Simulation summary

RbLiGeF6 in P312
functional: SevenNet-l3i5 (machine-learned potential)
formation energy: -2.79 eV per atom

rhombohedral In5N2As2Sb in #160
functional: PET-OMAD-S (machine-learned potential)
formation energy: 0.15 eV per atom